{"compound": "Li2TlInI4", "space_group": "P2/m, No. 10", "method": "r2SCAN+rVV10", "energy of formation [eV/atom]": -1.16}
{"compound": "NbGeP", "space_group": "P4/nmm, No. 129", "method": "PBEsol", "remark": "without LO-TO splitting", "top optical phonon [cm-1]": 370}
{"compound": "scandium monogermanide (ScGe)", "space_group": "Cmcm, No. 63", "system": "+1.6% (001) biaxial strain", "method": "PBEsol", "lowest optical phonon at the zone centre (negative if imaginary) [cm⁻¹]": 108.5}
{"compound": "ZnV2Te4", "space_group": "C2/m", "method": "PBEsol", "lowest optical phonon at the zone centre (negative if imaginary) [cm⁻¹]": 38.94}
{"compound": "BaLaAu2As2", "space_group": "P-3m1", "method": "r2SCAN", "volume [Å³/atom]": 25.8}
{"compound": "Pt2Pd2Cd", "space_group": "Immm, No. 71", "method": "PET-OMat-S (machine-learned potential)", "volume [Å³/atom]": 16.2}
{"compound": "In3BN2As2", "space_group": "Cm, No. 8", "method": "r2SCAN", "density [g/cm³]": 6.107, "mean distance to the nearest neighbour [Å]": 2.004, "lattice constant a [Å]": 13.62, "lattice constant b [Å]": 3.690, "lattice constant c [Å]": 6.412, "β of the conventional cell [°]": 115.9}
{"compound": "Ba2CaB2Se6", "space_group": "C2/m, No. 12", "method": "r2SCAN", "hole mass (harmonic mean over directions) [m_e]": 0.594, "highest zone-centre vibration of the computed cell [cm⁻¹]": 736.6}